With rev-vdW-DF2, we obtain for HI* dissociation into H* and I* on CH2CHCH2-covered Mo(110) (CH2CHCH2 coverage 2.7 nm⁻²) (1.12 nm² surface supercell) (remark: not checked against measurements) a ΔE_r (each adsorbed species calculated separately) of -2.44 eV.

With RPBE//rev-vdW-DF2, we obtain for the reaction HCOOH* → COOH* + H* on Rh(211) precovered with 2.8 CH2CHCH2 per nm² (1.07 nm² cell) (remark: not checked against measurements) a ΔE_r (each adsorbed species calculated separately) of -0.52 eV.

Calculations on the ligand transfer F* + AlH(CH3)2 → H* + AlF(CH3)2, which hands H to a top La atom (originally bonded to 9 F) on (0001) facet of LaF3 (surface unit cell of 1.33 nm²) with HSE06-D3(BJ)//r2SCAN+rVV10 (remark: not checked against measurements; other bonds change too) yield an energy of the separated products relative to the separated reactants of 0.45 eV, a reaction energy with products still adsorbed, relative to the separated reactants of -1.29 eV and a product desorption energy of 1.75 eV.

With r2SCAN+rVV10//rev-vdW-DF2, we obtain for the elementary step *SiClI → *SiCl + *I on the Ni/Si-terminated (010) facet of NiSi in the cell setting with b < a < c (remark: not checked against measurements) a ΔE_r (each adsorbed species calculated separately) of -0.33 eV.

Calculations on the reaction Cu(Cp)* + H* → Cu* + CpH* on Al/Cu-terminated η2-CuAl(001) (axes b < c < a) with RPBE//rev-vdW-DF2 (remark: this method puts whole depositions too far uphill) yield a ΔE_r (each adsorbed species calculated separately) of 0.08 eV.

Calculations on the reaction NH2* + O* → NH* + OH* on Ir(100) with RPBE//rev-vdW-DF2 (remark: not checked against measurements) yield a ΔE_r (each adsorbed species calculated separately) of 0.23 eV.

With optB88-vdW//rev-vdW-DF2, we obtain for the reaction MoCp2* + H* → Mo(Cp)* + CpH* on Mo/N-terminated β-Mo2N(001) (remark: this method puts whole depositions too far uphill; an adsorbate's ring lies on the surface, and has nearly left its metal) a ΔE_r (each adsorbed species calculated separately) of -0.16 eV.

With rev-vdW-DF2, we obtain for Al(CH3)3I* dissociating to Al(CH3)3* + I* on Al/Cu-terminated θ-CuAl2(101) (remark: this method puts whole depositions too far uphill) a ΔE_r (each adsorbed species calculated separately) of -0.38 eV.

Calculations on the reaction Si-O + H2S → Si-SH + H-O of one molecule with one Si-O bond in organosilicate glass (SiCOH) with CH2 as a quarter of its bridges (modelled as Si32C16O48H32) (lowest found in a search over such bonds) with PBE0-D3(BJ) on r2SCAN+rVV10 geometries (remark: the same calculation in r2SCAN+rVV10 missed its lab check on reaction energies; the glass is a bond-switching model) yield an energy change on reaction, starting from the free gas and the gas-free glass (negative when favoured) of 0.26 eV.

With RPBE//rev-vdW-DF2, we obtain for the reaction (EtCp)* → cyclo[C(CHCH3)CHCHCHCH]* + H* on Al-terminated Ni2Al3(10-11) (remark: not checked against measurements) a ΔE_r (each adsorbed species calculated separately) of -0.19 eV.

With rev-vdW-DF2//r2SCAN+rVV10, we obtain for the etch step (*Si)CH3 + H(g) → *Si• + CH4(g) (H• breaking the last C-Si back bond, from the C side; once the site has reacted with 2 H2) on H-terminated 4H-SiC(000-1) (one H per surface C atom) (0.98 nm² supercell) (remark: not checked against measurements; may include the relief of strain in an etched pit; on the hexagonally stacked one of this polytype's two terraces) an E_rxn (non-interacting products minus non-interacting reactants) of -2.69 eV, a relative energy of the adsorbed product state (separated reactants = 0) of -2.85 eV and a desorption energy of the gas-phase product of 0.15 eV.

Calculations on the reaction HCOOH* → HCOO* + H* on Ru(0001) precovered with 1.3 dmpd per nm² (1.59 nm² cell, dmpd: 2,4-dimethylpentadienyl) with optB88-vdW//rev-vdW-DF2 (remark: not checked against measurements) yield a ΔE_r (each adsorbed species calculated separately) of -1.08 eV.

With rev-vdW-DF2, we obtain for cyclo[CH(SiCl3)CHCHCHCH](ads) → Cp(ads) + SiCl3(ads) on ScSi(010) with Sc/Si termination (c < a < b setting) (remark: not checked against measurements) a ΔE_r (each adsorbed species calculated separately) of -2.30 eV.

With r2SCAN on r2SCAN+rVV10 geometries, we obtain for the reaction Si-O + H2 → Si-H + H-O of one molecule with one Si-O bond in amorphous-phase Hf2Si2O5N2 (at one 1.59 Å bond picked as typical, with the attacked Si bonded to 2 O and 2 N, and the leaving O to 1 Si and 1 Hf at an angle of 171° to the bond) (remark: the same calculation in r2SCAN+rVV10 missed its lab check on reaction energies; a learned potential made the glass; the search is unsure in glasses with a metal; the attacked bond doesn't fully break) an energy change on reaction, starting from the free gas and the gas-free glass (negative when favoured) of 1.41 eV.

With r2SCAN+rVV10//rev-vdW-DF2, we obtain for the reaction CH3C(CH2)CH2* → tmm* + H* on Al-terminated NiAl(100) (tmm: trimethylenemethane) (remark: not checked against measurements) a ΔE_r (each adsorbed species calculated separately) of -0.78 eV.

Calculations on the reaction Si-N + HBr → Si-Br + H-N of one molecule with one Si-N bond in amorphous SiBCN with 8% H (modelled as Si28B24N54C8H10) (at one 1.66 Å bond picked as typical, with the attacked Si bonded to 3 N and 1 C, and the leaving N to 1 B and 1 Si at an angle of 144° to the bond) with rev-vdW-DF2 on r2SCAN+rVV10 geometries (remark: the same calculation in r2SCAN+rVV10 missed its lab check on reaction energies; the glass is a bond-switching model; other bonds change too; this glass's gap and easiest reactions may be those of defects; the molecule splits at another bond first; the attacked bond doesn't fully break) yield an energy change on reaction, starting from the free gas and the gas-free glass (negative when favoured) of 2.33 eV.

Calculations on the reaction Al-O + H2 → Al-H + H-O of one molecule with one Al-O bond in amorphous-phase LaAlO3 (attack on Al with 4 O ligands, at one bond of length 1.76 Å selected for a low TS, leaving O attached to 1 Al and 3 La at 84°, 123° and 131° relative to the bond) with PBE0-D3(BJ) on r2SCAN+rVV10 geometries (remark: the same calculation in r2SCAN+rVV10 missed its lab check on reaction energies; a learned potential made the glass; other bonds change too; the search is unsure in glasses with a metal; the attacked bond doesn't fully break) yield an energy change on reaction, starting from the free gas and the gas-free glass (negative when favoured) of 0.18 eV.

With r2SCAN+rVV10, we obtain for the etch step H(g) → H (on the site's neighbour Ge), with the surface's Ge-Ge parted (the first reaction of H• near the Si-Ge back bond of (*Ge)(*GeF)(*Si)SiF) on (2×1)-reconstructed Si0.5Ge0.5(100) surface with each dimer atom terminated by one fluorine atom (near the site: one Ge that starts bonded to Si at 2.39, Ge at 2.44, Ge at 2.44 and Ge at 2.45 Å, 1.22 nm² cell) (remark: not checked against measurements; one random arrangement of the alloy) a product energy minus the sum of the isolated reactant energies of -1.09 eV.

Calculations on the reaction Ga(C2H5)3(g) → Ga(C2H5)2* + C2H5* (dissociative adsorption) at two atoms of one trimer (bare As and bare As) on clean InAs(111)B(2×2) slab (surface cell area 1.92 nm²) with r2SCAN+rVV10 (remark: not checked against measurements; other bonds change too) yield a reaction energy with the separated reactants as the zero of energy, to the product of -0.24 eV.

Calculations on the reaction Zn-O + HF → Zn-F + H-O of one molecule with one Zn-O bond in amorphous-phase ZnSnO3 (minimum encountered when sampling such bonds) with rev-vdW-DF2 on r2SCAN+rVV10 geometries (remark: the same calculation in r2SCAN+rVV10 missed its lab check on reaction energies; a learned potential made the glass; the search is unsure in glasses with a metal; the attacked bond doesn't fully break; includes a lasting rearrangement of the glass) yield an energy change on reaction, starting from the free gas and the gas-free glass (negative when favoured) of -1.21 eV.

With RPBE//rev-vdW-DF2, we obtain for the decomposition of HBr* to Br* and H* on Si-terminated HfSi(210) (b < c < a) (remark: not checked against measurements) a ΔE_r (each adsorbed species calculated separately) of -1.39 eV.

Calculations on the reaction CH3* + H* → CH4(g) (recombinative desorption) at facing atoms of two dimer rows (Ge-CH3 and Ge-H) on otherwise H-covered Ge(001)-2×1 (2.56 nm² cell) with rev-vdW-DF2//r2SCAN+rVV10 (remark: not checked against measurements) yield a reaction energy ΔE_r to the isolated products of 1.16 eV, an E_rxn, adsorbed final state, no desorption of 1.02 eV and a desorption energy of the gaseous product of 0.13 eV.

Calculations on the reaction Hf(cyclo[CCHCHCHCH])CpCl* → Hf(cyclo[CCHCHCHCH])Cl* + (Cp)* on Hf/N-terminated HfN(100) with RPBE//rev-vdW-DF2 (remark: this method puts whole depositions too far uphill) yield a ΔE_r (each adsorbed species calculated separately) of 0.04 eV.

Calculations on the ligand transfer F* + SiCl3(CH3) → Cl* + SiFCl2(CH3), which hands Cl to a top Al atom (originally bonded to 5 F) on α-AlF3(01-12) at the pentacoordinated surface site (surface unit cell of 1.92 nm²) with HSE06-D3(BJ)//r2SCAN+rVV10 (remark: not checked against measurements; the ligand ends on another atom) yield an energy change from the most tightly bound state found to the separated products of 1.29 eV.

Calculations on the reaction SiMe3(NMe2) → SiMe3* + NMe2* (dissociative adsorption) on Ni(111) clean surface (surface cell area 0.83 nm²) with rev-vdW-DF2//r2SCAN+rVV10 (remark: not checked against measurements; other bonds change too) yield a reaction energy with the separated reactants as the zero of energy, to the product of -0.90 eV.

Calculations on the reaction AlHMe2 → AlMe2* + H* (dissociative adsorption) on Pt(111) clean surface (surface cell area 1.07 nm²) with rev-vdW-DF2//r2SCAN+rVV10 (remark: not checked against measurements; its electronic state is in doubt; other bonds change too) yield a reaction energy with the separated reactants as the zero of energy, to the product of -3.38 eV.

With RPBE//r2SCAN+rVV10, we obtain for the etch step (*Sb)2GaF → the surface without it + GaF(g) (GaF leaving; once the site has reacted with 1 HF) on bare GaSb(110) (1.58 nm² cell) (remark: not checked against measurements; it's only for a move to another site) an energy of reaction to the adsorbed products, desorption energy not included of 0.29 eV.

With r2SCAN+rVV10, we obtain for the reaction Ta-N + HCl → Ta-Cl + H-N of one molecule with one Ta-N bond in amorphous-phase Ta3N5 (local geometry of one bond selected for a low transition state: length 1.92 Å, Ta–N–Ta angles involving it 104° and 141°, 5 N nearest neighbours at the attacked Ta, 3 Ta at the leaving N) (remark: this method missed its lab check on reaction energies; a learned potential made the glass; other bonds change too; the search is unsure in glasses with a metal; the molecule falls apart with no barrier; the attacked bond doesn't fully break) an energy change on reaction, starting from the free gas and the gas-free glass (negative when favoured) of 0.09 eV.

With optB88-vdW//rev-vdW-DF2, we obtain for the reaction (Cp)* → cyclo[CCHCHCHCH]* + H* on Al-terminated RuAl(100) precovered with 3.7 I per nm² (1.07 nm² cell) (remark: not checked against measurements) a ΔE_r (each adsorbed species calculated separately) of 0.61 eV.

Calculations on the etch step (*NH)(*O)SiF2 + HF(g) + NH3(g) → (*NH)SiF3 + *OH + NH3(g) (HF breaking the Si-O back bond, with NH3 as the proton's relay; once the site has reacted with 1 HF) on amorphous Si2N2O surface bearing 1.7 NH2 groups, 3.4 OH groups and 3.4 NH groups per square nanometer (reacting Si with initial Si–F 1.58, 1.60 Å, Si–O 1.62 Å and Si–N 1.68 Å, 1.62 Å bond cleaved, 1.18 nm² supercell) with HSE06-D3(BJ)//r2SCAN+rVV10 (remark: not checked against measurements; its edge-sharing tetrahedra may be unusually reactive; one patch of a glass that a learned potential made; one site of one small amorphous model; the surface is metastable, as it has a lower form) yield an E_rxn (non-interacting products minus non-interacting reactants) of -0.40 eV and a relative energy of the adsorbed product state (separated reactants = 0) of -0.62 eV.

With PBE0-D3(BJ) on r2SCAN+rVV10 geometries, we obtain for the reaction B-O + CH3OH → B-OCH3 + H-O of one molecule with one B-O bond in BPSG with an atomic ratio B:P:Si = 3:2:14 (modeled as Si28B6P4O75) (minimum encountered when sampling such bonds) (remark: the same calculation in r2SCAN+rVV10 missed its lab check on reaction energies; the glass is a bond-switching model) an energy change on reaction, starting from the free gas and the gas-free glass (negative when favoured) of -0.90 eV.

Calculations on the reaction Ir(C2H4)2(Cp)* → Ir(C2H4)(Cp)* + C2H4* on Si-terminated IrSi(011) (axes b < a < c) with optB88-vdW//rev-vdW-DF2 (remark: this method puts whole depositions too far uphill) yield a ΔE_r (each adsorbed species calculated separately) of -0.98 eV.